Calculated properties

CGe3Si3Sn [Cm, #8], -1.5% uniaxial deformation along [010]
functional: GGA-PBE
strain energy E_s: 1.110 meV/atom
uniaxial normal stress (compression negative): -1.184 GPa

NaCaAsO4 [Pnma], +4.5% biaxial strain in the (001) plane
functional: PET-OMat-S (machine-learned potential)
strain energy E_s: 19.53 meV/atom
mean in-plane stress σ_∥ (positive = tensile): 4.455 GPa

ordered W0.75Mo0.25O3 [Pmm2, #25], +3% uniaxial deformation along [010]
functional: SevenNet-0 (machine-learned potential)
strain energy E_s: 7.423 meV/atom
uniaxial normal stress (compression negative): 5.588 GPa

YBCO (YBa2Cu3O7), +2% uniaxial strain along [100]
functional: MACE-MPA-0 (machine-learned potential)
strain energy E_s: 2.486 meV/atom
uniaxial normal stress (compression negative): 2.875 GPa